Relaxed structures from a DFT study of a Si vacancy near the interface of HfO2/SiO2 on Si(110)

They can include metastable forms and reference structures, such as a clean host or a free molecule. Learned potentials proposed many of the starting structures, and made any amorphous part.

A periodic cell (H4Hf34O130Si121, charge -3, net moment 1 μB), relaxed in r2SCAN:
289
Lattice="10.8885 0 0 0 11.549 0 -0.6497 0.8591 35.8661" pbc="T T T"
Si 2.48 5.867 0.22
Si 6.805 7.99 0.321
Si 2.627 9.889 0.294
Si 6.833 3.983 0.397
Si 8.107 6.009 0.371
Si 1.256 7.927 0.352
Si 7.982 10.066 0.369
Si 2.661 2.169 0.519
Si 1.306 0.256 0.604
Si 6.58 0.412 0.558
Si 8.189 2.086 0.591
Si 1.188 3.979 0.708
Si 4.017 5.978 2.1
Si 5.409 7.905 2.243
Si 5.45 4.083 2.328
Si 10.787 7.929 2.309
Si 3.992 9.817 2.266
Si 9.396 9.873 2.296
Si 5.285 0.238 2.446
Si 4.018 2.196 2.402
Si 9.426 5.973 2.372
Si 10.821 0.2 2.479
Si 9.51 2.144 2.507
Si 10.811 4.075 2.667
Si 2.658 5.982 4.108
Si 1.249 7.895 4.234
Si 6.737 7.858 4.226
Si 2.612 9.811 4.208
Si 8.039 9.818 4.225
Si 1.298 0.211 4.335
Si 6.75 0.238 4.298
Si 2.61 2.183 4.271
Si 6.762 4.081 4.293
Si 8.15 2.171 4.415
Si 8.185 5.955 4.372
Si 1.306 4.112 4.59
Si 5.305 4.073 6.143
Si 3.945 6.008 6.088
Si 5.323 7.899 6.099
Si 3.978 9.824 6.132
Si 9.379 9.818 6.149
Si 5.32 0.208 6.153
Si 10.723 0.197 6.171
Si 3.96 2.13 6.168
Si 10.752 7.904 6.16
Si 9.624 2.277 6.343
Si 9.632 5.848 6.318
Si 0.633 4.086 7.01
Si 2.335 2.297 7.871
Si 2.355 5.829 7.858
Si 1.243 0.206 8.01
Si 8.033 5.982 8.048
Si 1.252 7.911 8.041
Si 6.627 7.874 8.029
Si 6.647 0.221 8.071
Si 8.039 2.131 8.102
Si 6.663 4.053 8.06
Si 2.591 9.833 8.056
Si 7.97 9.808 8.063
Si -0.103 4.059 9.827
Si 10.672 11.745 9.835
Si 5.175 0.266 9.909
Si 3.726 2.213 9.869
Si 3.756 5.865 9.883
Si 9.409 5.944 9.933
Si 5.157 7.827 9.882
Si -0.162 7.891 9.936
Si 9.406 2.167 10.019
Si 5.245 4.028 9.951
Si 3.905 9.829 10.005
Si 9.347 9.812 9.962
Si 6.621 7.834 11.723
Si 1.098 11.733 11.714
Si 2.321 2.189 11.798
Si 6.791 4.011 11.783
Si 8.045 5.981 11.792
Si 1.217 7.852 11.841
Si 6.586 11.801 11.801
Si 2.491 5.9 11.919
Si 2.484 9.836 11.928
Si 7.933 9.815 11.87
Si 8.073 2.053 11.953
Si 0.938 4.062 11.996
Si 5.324 4.077 13.525
Si 5.098 0.426 13.586
Si 3.774 2.332 13.571
Si 5.321 7.979 13.63
Si -0.128 7.775 13.729
Si 4.052 9.905 13.697
Si -0.172 11.683 13.653
Si 4.004 5.975 13.757
Si 9.243 5.972 13.798
Si 9.412 9.669 13.765
Si 9.202 1.885 14.068
Si 10.434 3.974 14.114
O 1.186 11.777 14.654
H 5.827 0.66 14.838
H 8.288 6.211 14.92
O 6.304 8.312 14.916
O 3.219 2.762 15.112
O 5.563 3.942 15.207
O 0.765 7.841 15.153
O 8.716 9.305 15.238
O 3.432 5.459 15.263
O 3.804 9.673 15.331
O 8.234 1.43 15.364
O 0.235 4.204 15.648
Si 4.029 4.017 15.834
Si 7.239 9.184 15.89
O 6.823 10.744 16.115
Si 1.213 11.512 16.231
O 0.36 10.153 16.459
Si 7.618 0.542 16.586
Si 0.86 8.614 16.554
Si 3.402 9.871 16.854
O 2.663 11.315 16.912
O 0.52 1.174 16.984
Si -0.126 4.473 17.185
O 2.364 8.65 17.16
O 7.162 8.414 17.3
O 3.965 3.906 17.431
O 9.404 5.353 17.36
O 6.561 1.406 17.48
O 8.802 11.611 17.597
O -0.087 7.969 17.669
O 1.066 5.221 17.999
O 4.5 9.858 18.047
O 10.418 3.151 18.054
Si 0.482 1.909 18.397
O 7.045 5.835 18.623
Si 8.634 5.71 18.71
O 1.935 2.291 19.029
Si 6.512 1.762 19.067
Hf 6.836 7.886 19.135
O 8.968 7.285 19.169
Si 10.47 7.955 19.229
O 7.325 3.113 19.357
Hf 3.697 3.61 19.372
Hf 9.133 11.101 19.452
O -0.099 0.97 19.618
O 5.002 2.002 19.649
Si 1.268 5.501 19.603
O 4.742 7.832 19.606
Si 4.194 9.409 19.595
O 7.733 9.571 19.787
O 7.27 0.555 19.901
O 2.845 5.532 19.872
O 0.584 6.941 19.982
O 10.383 9.397 19.963
O 8.984 4.952 20.101
O 2.702 9.738 20.072
O 0.578 4.338 20.492
O 5.033 4.758 20.474
Hf 6.982 4.489 20.736
O 5.217 10.036 20.674
O 6.686 6.681 20.999
Hf 1.636 1.448 21.068
O 3.039 2.897 21.188
Hf 4.452 6.591 21.371
Hf 6.904 10.697 21.508
O 9.024 11.258 21.503
O 3.174 11.952 21.717
Hf 10.093 4.663 21.922
O 3.059 7.942 21.978
O 0.708 11.177 21.984
O 6.359 3.041 22.088
O 9.539 7.388 22.08
Hf 2.47 9.969 22.086
Hf 4.555 2.033 22.235
Hf 9.968 9.4 22.203
O 7.793 9.159 22.531
O 8.063 4.985 22.553
O 5.782 11.922 22.567
O 9.463 2.848 22.653
O 3.37 5.591 22.794
Hf 7.709 7.096 22.784
O 1.037 2.119 22.852
O 0.922 8.765 22.923
O 0.514 5.531 23.015
O 5.582 7.402 23.08
Hf 10.157 0.855 23.226
Hf 1.773 6.982 23.44
Hf 7.595 2.896 23.727
O 3.758 10.004 23.726
O 3.652 3.035 23.833
O 9.76 10.463 23.869
O 8.273 0.988 23.954
O 5.93 4.754 24.461
Hf 4.902 11.684 24.496
Hf 3.969 4.918 24.572
Hf 4.904 8.516 24.593
O 6.298 10.1 24.598
O 5.998 1.912 24.71
O 8.314 6.759 24.749
Hf 1.876 2.348 24.771
O 3.312 7.15 24.828
O 0.162 1.139 25.028
O 3.082 0.804 25.285
O 2.007 4.346 25.331
O 0.653 6.85 25.369
Hf 8.256 10.578 25.382
O 7.911 3.536 25.631
Hf 7.125 5.469 26
O 5.845 7.116 26.007
O 9.706 9.266 26.023
Hf 9.766 7.384 26.112
O 8.849 12.042 26.514
O 4.486 9.277 26.585
O 5.254 11.871 26.607
Hf 6.367 2.364 26.687
O 3.844 5.471 26.691
Hf 1.692 5.724 26.837
O 1.556 2.079 26.912
O 7.354 9.853 27.055
Hf -0.14 12.085 27.061
O 4.344 2.612 27.185
O 8.553 6.179 27.333
Hf 3.227 0.826 27.397
O 6.182 4.307 27.381
O 1.713 10.86 27.4
Hf 4.44 7.386 27.459
O 0.099 4.683 27.588
O 2.431 7.606 27.623
Hf 5.707 10.246 27.877
O -0.127 7.423 27.981
Hf 1.099 9.069 28.281
Hf 4.365 4.225 28.427
O 6.804 1.737 28.487
O -0.458 1.768 28.512
O 2.422 4.587 28.506
O 10.356 10.456 28.496
Hf 1.007 3.062 28.726
O 5.353 8.547 28.936
Hf 9.744 5.715 28.976
O 4.891 6.1 29.032
O 4.287 11.474 29
O 2.609 1.858 29.28
O 8.017 11.36 29.602
O 8.226 4.676 29.746
Si 9.46 10.672 29.837
Si 7.297 1.226 29.924
O 0.169 4.395 30.137
O 1.693 8.984 30.104
O 4.661 3.333 30.328
O 9.102 9.229 30.373
Hf 4.095 1.169 30.58
O 8.333 2.237 30.621
O 9.734 6.804 30.638
Hf 5.347 7.253 30.635
O 6.027 0.965 30.882
O -0.522 11.503 30.878
Si 8.162 3.782 31.082
O 7.205 7.542 31.104
Si 8.765 7.929 31.245
O 3.972 8.428 31.363
Si 2.378 8.501 31.509
O 0.418 2.34 31.58
Si 0.047 3.927 31.701
Si 5.18 4.078 31.729
O 4.814 5.628 31.709
O 6.78 3.935 31.892
O 1.803 7.045 31.924
Si -0.223 0.929 32.114
O 9.386 4.113 32.118
O 3.315 11.774 32.11
O 1.121 4.653 32.661
O 1.997 9.522 32.69
O 4.442 3.141 32.847
O 9.023 8.343 32.788
O 9.314 1.182 32.955
Si 2.296 11.046 33.142
O 0.885 11.816 33.062
Si 1.308 6.188 33.2
O -0.169 6.602 33.667
Si 9.636 7.695 34.12
Si 9.052 1.191 34.55
Si 4.411 3.101 34.486
O 2.295 6.394 34.483
O 2.772 10.987 34.696
O 8.267 11.366 34.925
O 5.108 1.736 35.03
O 8.259 2.535 34.997
O 2.863 3.114 34.953
O 5.19 4.447 34.974
O 8.494 6.921 34.951
O -0.519 8.85 34.984
H 5.261 8.783 34.987
O -0.386 1.26 35.215
H -0.475 4.681 35.486

A periodic cell (H4Hf34O130Si121, charge -4), relaxed in r2SCAN:
289
Lattice="10.8885 0 0 0 11.549 0 -0.6497 0.8591 35.8661" pbc="T T T"
Si 2.418 5.875 0.277
Si 6.782 8.053 0.278
Si 2.536 9.932 0.275
H 10.826 3.849 0.445
Si 6.841 4.051 0.409
Si 8.101 6.085 0.401
Si 1.202 7.947 0.355
Si 7.971 10.126 0.37
Si 2.649 2.237 0.547
Si 1.273 0.329 0.608
Si 6.636 0.499 0.598
Si 8.273 2.197 0.701
Si 1.24 4.048 1.148
Si 3.981 6.016 2.095
Si 5.347 7.96 2.166
Si 3.927 9.838 2.206
Si 5.39 4.105 2.289
Si 9.539 5.866 2.297
Si 10.683 7.937 2.273
Si 9.375 9.915 2.276
Si 5.246 0.224 2.404
Si 4.01 2.188 2.413
Si 10.734 0.271 2.451
Si 9.697 2.372 2.599
Si 0.883 3.969 3.559
Si 2.475 5.86 3.991
Si 8.064 6.037 4.115
Si 1.219 7.873 4.144
Si 6.646 7.909 4.137
Si 1.285 0.193 4.248
Si 6.678 0.213 4.243
Si 8.026 2.141 4.222
Si 2.467 2.235 4.17
Si 6.713 4.109 4.222
Si 2.578 9.79 4.164
Si 8.014 9.829 4.2
Si 10.746 4.059 5.896
Si 3.844 5.961 5.985
Si 5.244 7.874 6.028
Si 5.252 0.236 6.098
Si 10.739 0.21 6.101
Si 3.884 2.181 6.07
Si 9.378 2.151 6.139
Si 5.273 4.085 6.085
Si 9.375 5.975 6.06
Si 10.759 7.883 6.087
Si 3.943 9.824 6.087
Si 9.392 9.815 6.114
Si 1.171 4.051 7.931
Si 1.232 0.201 7.978
Si 6.62 0.217 8.016
Si 2.565 2.152 8.011
Si 6.631 4.055 8.014
Si 2.571 5.945 7.992
Si 8.002 5.978 7.971
Si 1.232 7.895 8.009
Si 6.601 7.874 7.952
Si 2.584 9.822 8.019
Si 7.963 9.807 8.003
Si 8.004 2.137 8.054
Si 9.41 5.977 9.849
Si 10.693 11.724 9.813
Si -0.143 4.064 9.934
Si -0.145 7.905 9.915
Si 5.252 7.865 9.886
Si 9.342 9.81 9.924
Si 5.268 11.755 9.941
Si 3.884 2.142 9.971
Si 9.405 2.125 9.955
Si 5.315 4.022 9.971
Si 3.908 5.915 9.97
Si 3.923 9.816 9.979
Si 6.705 7.848 11.721
Si 1.131 11.718 11.692
Si 2.373 2.164 11.815
Si 6.844 4.005 11.796
Si 8.101 5.969 11.758
Si 1.243 7.847 11.822
Si 6.666 11.768 11.831
Si 8.126 2.051 11.933
Si 2.554 5.924 11.932
Si 2.522 9.822 11.908
Si 8.022 9.808 11.893
Si 1.022 4.064 12.04
Si 5.364 4.077 13.533
Si 5.142 0.415 13.59
Si 3.817 2.326 13.59
Si 5.384 7.974 13.613
Si -0.106 11.671 13.648
Si -0.071 7.759 13.729
Si 4.095 9.889 13.677
Si 4.053 5.982 13.768
Si 9.296 5.963 13.767
Si 9.489 9.657 13.784
Si 9.27 1.872 14.042
Si 10.478 3.967 14.117
O 1.253 11.791 14.638
H 5.832 0.632 14.866
H 8.312 6.187 14.866
O 6.365 8.316 14.892
O 3.264 2.767 15.122
O 5.601 3.945 15.212
O 0.821 7.796 15.15
O 8.78 9.279 15.243
O 8.295 1.411 15.319
O 3.479 5.465 15.268
O 3.849 9.636 15.306
O 0.274 4.201 15.642
Si 4.069 4.024 15.855
Si 7.295 9.171 15.889
O 6.891 10.736 16.088
Si 1.277 11.5 16.215
O 0.429 10.133 16.404
Si 0.91 8.591 16.543
Si 7.694 0.531 16.561
Si 3.456 9.842 16.835
O 2.73 11.293 16.881
O 0.585 1.151 16.98
O 2.415 8.626 17.143
Si -0.09 4.46 17.187
O 7.195 8.395 17.286
O 6.646 1.418 17.428
O 3.988 3.922 17.442
O 9.436 5.332 17.353
O 8.876 11.598 17.565
O -0.048 7.972 17.659
O 10.458 3.124 18.03
O 1.098 5.21 17.996
O 4.549 9.829 18.025
Si 0.525 1.888 18.395
O 7.076 5.831 18.596
Si 8.66 5.695 18.704
Si 6.555 1.759 19.021
O 1.97 2.281 19.03
Hf 6.86 7.871 19.135
O 9.003 7.271 19.152
Si 10.501 7.944 19.221
O 7.366 3.104 19.345
Hf 3.743 3.575 19.398
Hf 9.157 11.089 19.441
O 5.031 1.987 19.528
O -0.066 0.951 19.606
Si 1.303 5.487 19.606
O 4.765 7.809 19.587
Si 4.223 9.387 19.578
O 7.771 9.559 19.751
O 7.295 0.54 19.854
O 2.876 5.523 19.88
O 10.416 9.388 19.949
O 0.616 6.93 19.969
O 2.733 9.727 20.042
O 9.011 4.939 20.093
O 0.603 4.324 20.484
O 5.067 4.748 20.471
O 5.254 10.012 20.646
Hf 7.008 4.462 20.742
O 6.715 6.668 20.979
Hf 1.676 1.439 21.074
O 3.088 2.867 21.206
Hf 4.46 6.574 21.368
Hf 6.922 10.696 21.492
O 9.045 11.255 21.483
O 3.199 11.923 21.701
Hf 10.114 4.636 21.92
O 3.063 7.928 21.944
O 0.724 11.164 21.982
O 6.393 3.021 22.076
O 9.563 7.383 22.068
Hf 2.488 9.957 22.067
Hf 9.986 9.392 22.188
Hf 4.574 2 22.357
O 8.094 4.98 22.547
O 7.811 9.147 22.488
O 9.486 2.82 22.646
O 5.815 11.894 22.564
O 3.373 5.591 22.792
Hf 7.726 7.093 22.763
O 1.07 2.093 22.867
O 0.937 8.758 22.908
O 0.525 5.518 23.008
O 5.595 7.404 23.06
Hf 10.187 0.837 23.228
Hf 1.784 6.978 23.429
Hf 7.603 2.847 23.72
O 3.758 9.971 23.717
O 3.638 3.07 23.88
O 9.767 10.439 23.857
O 8.293 0.959 23.958
O 5.912 4.781 24.444
Hf 4.852 11.642 24.497
Hf 3.956 4.944 24.595
Hf 4.946 8.509 24.598
O 6.335 10.067 24.574
O 5.973 1.908 24.664
O 8.306 6.781 24.735
Hf 1.892 2.336 24.795
O 3.316 7.157 24.814
O 0.162 1.12 25.037
O 3.064 0.77 25.335
O 1.986 4.349 25.358
O 0.65 6.849 25.355
Hf 8.263 10.568 25.37
O 7.889 3.53 25.616
Hf 7.117 5.463 25.976
O 5.834 7.112 26.013
O 9.742 9.278 26.032
Hf 9.765 7.391 26.092
O 8.834 12.03 26.521
O 4.505 9.292 26.593
O 5.282 11.885 26.622
Hf 6.318 2.364 26.656
O 3.815 5.496 26.709
O 1.538 2.062 26.93
Hf 1.667 5.73 26.853
O 7.362 9.807 27.031
Hf -0.155 12.07 27.07
O 4.303 2.616 27.177
O 6.14 4.321 27.34
O 8.548 6.179 27.307
Hf 3.217 0.81 27.422
O 1.69 10.85 27.439
Hf 4.434 7.404 27.472
O 0.082 4.658 27.584
O 2.427 7.629 27.638
Hf 5.743 10.25 27.886
O -0.114 7.384 27.952
Hf 1.065 9.058 28.299
Hf 4.349 4.228 28.425
O -0.477 1.754 28.52
O 6.753 1.835 28.492
O 2.404 4.579 28.515
O 10.312 10.438 28.511
Hf 0.986 3.05 28.734
Hf 9.72 5.698 28.952
O 4.883 6.101 29.037
O 5.363 8.554 28.953
O 4.287 11.468 29.011
O 2.587 1.841 29.29
O 7.924 11.38 29.497
O 8.201 4.667 29.721
Si 9.349 10.662 29.803
Si 7.249 1.256 29.899
O 0.151 4.405 30.134
O 1.604 8.946 30.138
O 4.616 3.333 30.336
O 8.909 9.233 30.319
Hf 4.068 1.167 30.587
O 8.309 2.232 30.61
O 9.698 6.835 30.574
Hf 5.312 7.244 30.651
O 6.004 0.978 30.883
O 10.197 11.492 30.89
Si 8.131 3.781 31.064
O 7.166 7.483 31.177
Si 8.717 7.923 31.225
O 3.896 8.385 31.349
O 0.359 2.324 31.53
Si 2.307 8.469 31.54
Si 0.012 3.915 31.689
Si 5.144 4.077 31.735
O 4.764 5.622 31.712
O 6.748 3.942 31.865
O 1.716 7.033 31.995
Si -0.316 0.935 32.093
O 9.352 4.121 32.096
O 3.262 11.779 32.103
O 1.078 4.616 32.674
O 9.089 8.351 32.733
O 1.974 9.516 32.709
O 4.431 3.152 32.873
O 9.262 1.263 32.97
O 0.804 11.787 32.996
Si 2.231 11.056 33.129
Si 1.232 6.143 33.256
O -0.259 6.506 33.729
Si 9.596 7.683 34.105
Si 4.425 3.159 34.518
O 2.206 6.343 34.543
Si 9.054 1.279 34.576
O 2.692 11.044 34.683
O 8.378 6.997 34.888
O -0.531 8.831 34.949
H 5.247 8.881 34.934
O 2.878 3.179 34.991
O 5.224 4.504 34.962
O 8.295 11.44 34.955
O 5.153 1.818 35.075
O 8.281 2.615 35.073
O -0.348 1.353 35.162

A periodic cell (H4Hf34O130Si121, charge -4), relaxed in r2SCAN:
289
Lattice="10.8885 0 0 0 11.549 0 -0.6497 0.8591 35.8661" pbc="T T T"
Si 2.329 5.854 0.234
Si 7.971 6.006 0.323
Si 6.654 7.981 0.322
Si 2.489 9.876 0.308
Si 6.711 3.964 0.395
Si 1.124 7.919 0.356
Si 7.854 10.049 0.393
Si 2.542 2.143 0.517
Si 1.18 0.238 0.645
Si 6.437 0.385 0.557
Si 1.04 3.933 0.614
Si 8.043 2.054 0.676
Si 3.854 5.955 2.135
Si 5.237 7.908 2.241
Si 5.297 4.073 2.303
Si 9.303 5.971 2.306
Si 10.676 7.92 2.318
Si 3.823 9.812 2.275
Si 9.29 9.866 2.308
Si 5.12 0.212 2.423
Si 3.863 2.186 2.433
Si 10.699 0.205 2.533
Si 10.634 4.027 2.537
Si 9.319 2.104 2.643
Si 6.603 0.209 4.245
Si 6.627 4.045 4.239
Si 2.503 5.943 4.17
Si 7.981 5.975 4.249
Si 1.169 7.893 4.228
Si 6.607 7.887 4.183
Si 2.465 2.156 4.332
Si 2.483 9.836 4.251
Si 7.961 9.822 4.251
Si 1.103 0.224 4.451
Si 1.071 4.05 4.459
Si 7.94 2.114 4.591
Si 3.902 5.968 6.097
Si 5.266 7.88 6.108
Si 3.923 9.806 6.125
Si 5.279 0.172 6.162
Si 3.941 2.126 6.164
Si 5.287 4.068 6.155
Si 9.392 5.969 6.156
Si 10.733 7.888 6.158
Si 9.386 9.822 6.16
Si 10.499 0.351 6.307
Si 10.503 3.901 6.372
Si 8.62 2.138 7.118
Si 6.858 0.349 7.896
Si 6.873 3.887 7.894
Si 7.992 5.96 8.024
Si 6.64 7.878 8.02
Si 7.972 9.814 8.039
Si 1.222 11.721 8
Si 2.574 2.118 8.071
Si 1.209 4.047 8.123
Si 2.595 5.942 8.066
Si 1.255 7.891 8.059
Si 2.6 9.817 8.063
Si 9.408 2.13 9.724
Si 5.432 11.781 9.832
Si 5.475 3.952 9.871
Si 9.459 5.959 9.877
Si 5.291 7.861 9.929
Si 9.4 9.821 9.933
Si -0.154 11.754 9.858
Si 3.984 2.115 9.966
Si 4.027 5.864 9.966
Si -0.112 7.9 9.96
Si 4.024 9.85 9.966
Si -0.123 4.019 10.064
Si 6.766 7.85 11.746
Si 1.198 11.713 11.709
Si 8.243 2.04 11.819
Si 2.461 2.147 11.817
Si 6.921 3.969 11.769
Si 8.142 5.958 11.774
Si 1.345 7.843 11.825
Si 6.753 11.784 11.774
Si 2.646 5.896 11.934
Si 2.613 9.838 11.903
Si 8.082 9.811 11.897
Si 1.107 4.045 12.098
Si 5.243 0.41 13.544
Si 5.449 4.053 13.524
Si 3.9 2.306 13.59
Si 5.445 7.971 13.637
Si 0.006 7.759 13.728
Si 4.174 9.899 13.681
Si -0.04 11.673 13.658
Si 4.142 5.964 13.768
Si 9.373 5.96 13.762
Si 9.553 9.658 13.782
Si 9.315 1.864 14.004
Si 10.538 3.953 14.121
O 1.307 11.788 14.67
H 5.98 0.63 14.793
H 8.412 6.194 14.882
O 6.412 8.307 14.932
O 3.346 2.74 15.129
O 5.682 3.926 15.213
O 0.871 7.797 15.172
O 8.836 9.283 15.246
O 8.362 1.41 15.321
O 3.555 5.445 15.266
O 3.91 9.701 15.32
O 0.308 4.186 15.666
Si 4.148 4.005 15.844
Si 7.355 9.179 15.895
O 6.943 10.741 16.107
Si 1.312 11.5 16.242
O 0.469 10.13 16.441
Si 7.742 0.545 16.557
Si 0.966 8.592 16.56
Si 3.505 9.867 16.845
O 2.757 11.305 16.933
O 0.601 1.147 17.002
O 2.479 8.634 17.144
Si -0.067 4.455 17.201
O 7.258 8.416 17.308
O 6.691 1.431 17.434
O 4.053 3.915 17.44
O 9.466 5.338 17.372
O 8.907 11.61 17.59
O 0.024 7.965 17.691
O 1.12 5.198 18.026
O 4.593 9.848 18.047
O 10.47 3.126 18.055
Si 0.54 1.891 18.408
O 7.103 5.837 18.619
Si 8.69 5.706 18.718
Si 6.582 1.764 19.024
O 1.988 2.289 19.04
Hf 6.886 7.884 19.135
O 9.032 7.282 19.161
Si 10.535 7.946 19.24
O 7.39 3.108 19.368
Hf 3.765 3.577 19.377
O 5.056 1.993 19.539
Hf 9.179 11.093 19.454
O -0.045 0.961 19.632
Si 1.318 5.479 19.632
O 4.786 7.824 19.603
Si 4.245 9.403 19.59
O 7.787 9.564 19.789
O 7.314 0.545 19.869
O 2.893 5.526 19.899
O 0.624 6.917 20.009
O 10.437 9.39 19.972
O 9.033 4.953 20.113
O 2.751 9.74 20.052
O 0.625 4.312 20.515
O 5.082 4.751 20.47
Hf 7.023 4.477 20.747
O 5.26 10.027 20.675
O 6.722 6.675 20.995
Hf 1.685 1.46 21.084
O 3.11 2.877 21.206
Hf 4.463 6.575 21.36
Hf 6.933 10.711 21.507
O 9.059 11.265 21.505
O 3.204 11.941 21.732
Hf 10.122 4.635 21.934
O 3.066 7.933 21.954
O 0.735 11.178 21.999
O 6.392 3.035 22.092
O 9.563 7.4 22.092
Hf 2.493 9.968 22.071
Hf 9.988 9.401 22.206
Hf 4.583 2.018 22.348
O 7.81 9.165 22.524
O 8.099 4.987 22.563
O 5.809 11.904 22.583
O 9.48 2.825 22.663
O 3.375 5.596 22.798
Hf 7.726 7.102 22.775
O 1.063 2.115 22.872
O 0.943 8.771 22.92
O 0.523 5.529 23.026
O 5.594 7.407 23.073
Hf 10.182 0.842 23.229
Hf 1.784 6.99 23.43
Hf 7.605 2.856 23.733
O 3.758 9.982 23.727
O 3.635 3.063 23.884
O 9.776 10.449 23.881
O 8.285 0.961 23.961
O 5.901 4.781 24.461
Hf 4.858 11.651 24.511
Hf 3.945 4.944 24.595
Hf 4.933 8.512 24.597
O 6.319 10.081 24.599
O 5.973 1.911 24.685
Hf 1.876 2.348 24.799
O 8.294 6.783 24.755
O 3.306 7.166 24.825
O 0.15 1.139 25.044
O 3.057 0.786 25.33
O 1.974 4.355 25.36
O 0.631 6.858 25.374
Hf 8.255 10.576 25.379
O 7.88 3.536 25.633
Hf 7.103 5.471 25.989
O 5.821 7.121 26.025
Hf 9.747 7.394 26.114
O 9.723 9.282 26.056
O 8.819 12.044 26.525
O 4.485 9.301 26.595
O 5.255 11.892 26.632
Hf 6.311 2.372 26.673
O 3.799 5.501 26.711
O 1.524 2.077 26.936
Hf 1.651 5.738 26.854
O 7.343 9.836 27.052
Hf -0.172 12.091 27.076
O 4.289 2.622 27.187
O 8.526 6.184 27.331
Hf 3.198 0.822 27.426
O 6.13 4.325 27.358
O 1.669 10.865 27.426
Hf 4.408 7.415 27.469
O 0.059 4.68 27.6
O 2.4 7.636 27.634
Hf 5.713 10.26 27.894
O -0.148 7.403 27.984
Hf 1.042 9.076 28.288
Hf 4.329 4.24 28.424
O -0.499 1.774 28.527
O 6.743 1.818 28.502
O 2.383 4.593 28.524
O 10.303 10.47 28.524
Hf 0.965 3.068 28.734
Hf 9.693 5.709 28.978
O 4.851 6.114 29.04
O 5.323 8.564 28.957
O 4.258 11.482 29.023
O 2.553 1.849 29.307
O 7.917 11.388 29.551
O 8.163 4.686 29.751
Si 9.35 10.68 29.825
Si 7.224 1.26 29.924
O 1.611 8.988 30.118
O 0.106 4.386 30.154
O 4.596 3.34 30.322
O 8.934 9.234 30.318
Hf 4.029 1.173 30.607
O 8.272 2.248 30.637
O 9.671 6.832 30.617
Hf 5.274 7.255 30.652
O 5.967 0.987 30.895
O 10.205 11.499 30.917
Si 8.086 3.797 31.09
O 7.132 7.502 31.139
Si 8.682 7.939 31.227
O 3.89 8.429 31.369
Si 2.297 8.502 31.523
O 0.308 2.333 31.617
Si -0.037 3.924 31.718
Si 5.096 4.079 31.731
O 4.724 5.627 31.717
O 6.698 3.944 31.893
O 1.719 7.048 31.937
Si -0.354 0.929 32.145
O 9.303 4.138 32.128
O 3.216 11.783 32.131
O 1.031 4.66 32.678
O 1.917 9.524 32.702
O 4.345 3.122 32.828
O 8.972 8.39 32.751
O 9.196 1.204 33
O 0.767 11.798 33.065
Si 1.207 6.199 33.212
Si 2.19 11.052 33.158
O -0.276 6.62 33.657
Si 9.517 7.709 34.099
Si 4.32 3.067 34.473
O 2.184 6.405 34.499
Si 8.926 1.178 34.597
O 2.646 10.998 34.717
O 5.107 4.411 34.945
O 8.33 6.937 34.871
O 8.119 11.355 34.932
O 5.027 1.698 34.988
O 2.781 3.073 34.968
H 5.123 8.81 34.976
O 10.222 8.847 35.001
O 8.162 2.52 35.093
O -0.507 1.197 35.249
H -0.553 4.637 35.334
